## monoclinic HfO2 (P21/c), Nb on Hf's site next to Zr on Hf's site, charge 0, spin 1/2, about C1 symmetry, nucleus: Nb with 7 O at 2.00 to 2.26 Å, part of the defect and with the most spin
r2SCAN on HSE06 geometries results
remark: transition-metal guests' couplings missed their lab check; much of the isotropic part may be the PAW potential's error; the PAW potential put a test molecule's isotropic part far off; the orbital term is left out, and may be large; in a test radical the isotropic part was over 25% off the all-electron value
isotropic part of the ⁹³Nb hyperfine tensor: -266 MHz

## β-Si3N4 (P63/m), Tc on Si's site, net spin 2 μB at charge +1 and 1 μB at charge 0
DFT (r2SCAN) results
remark: such barriers missed their lab check, and real ones can be far lower
ΔE_b for hole capture, q = 0 (classical, from potential energy curves along the configuration coordinate): 0.26 eV
Marcus barrier for hole capture in charge state 0: 0.24 eV